Calculated properties

compound  space group  functional  formation energy per atom [eV/atom]
SnIn2Te  I-42d  HSEsol  -0.19
crichtonite-type Ti18Mn3BaO38  -  r²SCAN+U  -3.18